DFT results

At the r²SCAN level, α-Ga2O3 (R-3c) with Cl on 4.17% of the O sites (2.6×10²¹ cm⁻³) (periodic array of neutral dopants, at the undoped r2SCAN lattice, no spin-orbit coupling) (remark: the same calculation in HSE06 missed its lab check) shows a Drude effective mass in the c direction of the dopant-free host with the same number of electrons in rigid bands of 0.563 mₑ and an optical mass tensor component normal to c for undoped host bands rigidly filled to the same electron density of 0.526 mₑ. At the HSE06 on r2SCAN+rVV10 geometries level, 2H-WS2 (P63/mmc) with Cl on 6.25% of the S sites (2.3×10²¹ cm⁻³) (bulk layered crystal, periodic array of neutral dopants, at the undoped r2SCAN+rVV10 lattice, site symmetry 3m, no spin-orbit coupling) (remark: this method missed its lab check; another form is close in energy, and other methods may prefer it) shows a Drude effective mass in the c direction of the dopant-free host with the same number of electrons in rigid bands of 0.772 mₑ and an optical mass tensor component normal to c for undoped host bands rigidly filled to the same electron density of 0.534 mₑ. According to HSE06 on r2SCAN geometries, InGaZnO4 (R3m) with Sc on 11.1% of the Zn sites (1.4×10²¹ cm⁻³) (crystal with Ga and Zn in separate layers, periodic array of neutral dopants, at the undoped r2SCAN lattice, no spin-orbit coupling) (remark: this method missed its lab check) has a Drude effective mass in the c direction of the dopant-free host with the same number of electrons in rigid bands of 0.534 mₑ and an optical mass tensor component normal to c for undoped host bands rigidly filled to the same electron density of 0.424 mₑ. According to HSE06 on r2SCAN geometries, GaAlAs2 in the P-4m2 structure with 6.25% substitution of Ga by Mg (6.8×10²⁰ cm⁻³) (ordered alloy, periodic dopants in charge state q = 0, undoped lattice parameters from r2SCAN, w/o SOC) (remark: this method missed its lab check) has a c-axis optical effective mass of the pure host with the Fermi level rigidly shifted to give the same hole density of 0.467 mₑ and an optical effective mass in the plane normal to c of the pure host with the Fermi level rigidly shifted to give the same hole density of 0.471 mₑ. At the LAK on r2SCAN geometries level, heavily hafnium-doped GaN (P63mc, 2.78% of the gallium replaced, 1.2×10²¹ dopant atoms/cm³) (neutral dopants in a periodic supercell, undoped r2SCAN lattice parameters, without SOC) (remark: the same calculation in HSE06 missed its lab check) shows a Drude effective mass in the c direction of the dopant-free host with the same number of electrons in rigid bands of 0.427 mₑ and an optical mass tensor component normal to c for undoped host bands rigidly filled to the same electron density of 0.478 mₑ. At the LAK on r2SCAN geometries level, GaAlAs2 in the P-4m2 structure with 1.56% substitution of As by Te (3.4×10²⁰ cm⁻³) (ordered alloy, periodic dopants in charge state q = 0, undoped lattice parameters from r2SCAN, w/o SOC) (remark: the same calculation in HSE06 missed its lab check) shows a Drude effective mass in the c direction of the dopant-free host with the same number of electrons in rigid bands of 0.362 mₑ and an optical mass tensor component normal to c for undoped host bands rigidly filled to the same electron density of 0.290 mₑ. At the r2SCAN on r2SCAN+rVV10 geometries level, hexagonal 2H-MoS2 (P63/mmc) with Mo sites 3.12% occupied by V (5.8×10²⁰ dopants/cm³) (neutral dopants periodically arranged in the layered bulk, cell fixed to the undoped r2SCAN+rVV10 one, spin-orbit interaction omitted) (remark: the same calculation in HSE06 missed its lab check) shows a c-axis optical effective mass of the pure host with the Fermi level rigidly shifted to give the same hole density of 1.10 mₑ and an optical effective mass in the plane normal to c of the pure host with the Fermi level rigidly shifted to give the same hole density of 0.759 mₑ. According to TASK on r2SCAN geometries, InAlP2 (P-4m2) with 3.12% of the P sites occupied by S (6.8×10²⁰ cm⁻³) (ordered alloy, periodic dopants in charge state q = 0, undoped lattice parameters from r2SCAN, w/o SOC) (remark: the same calculation in HSE06 missed its lab check) has a Drude effective mass in the c direction of the dopant-free host with the same number of electrons in rigid bands of 0.373 mₑ and an optical mass tensor component normal to c for undoped host bands rigidly filled to the same electron density of 0.539 mₑ.